- Y3Ru2Cd [P4/mmm]: PBEsol (remark: doubtful) phonon-limited resistivity at 300 K 15.9 μΩ cm
- TiNiSi4 [P4/mmm], +0.8% biaxial strain parallel to (100): PBEsol phonon-limited resistivity at 300 K 15.5 μΩ cm
- Ca2RuNiGe2 [P-4m2]: PBEsol phonon-limited resistivity at 300 K 35.0 μΩ cm
- Ti6CoSe2 [P-62m]: r2SCAN phonon-limited resistivity at 300 K 53.6 μΩ cm
- Cu2SnGeP4 [I-4]: r2SCAN phonon-limited resistivity at 300 K 31.2 μΩ cm
- V4N2AsSb [P-6m2]: PBEsol phonon-limited resistivity at 300 K 67.9 μΩ cm
- Hf4GaGeC2 [P-6m2]: r2SCAN phonon-limited resistivity at 300 K 24.2 μΩ cm
- Zr4Al [I4/m]: r2SCAN (remark: doubtful) phonon-limited resistivity at 300 K 109.8 μΩ cm
- HfMo5Ge2 [P-4m2]: PBEsol phonon-limited resistivity at 300 K 27.5 μΩ cm
- Ca2PdCu [Fm-3m]: PBEsol phonon-limited resistivity at 300 K 12.8 μΩ cm
- Nb5Sn [Cmmm]: r2SCAN phonon-limited resistivity at 300 K 51.1 μΩ cm
- HfPdAl2 [P4/mmm]: r2SCAN phonon-limited resistivity at 300 K 12.7 μΩ cm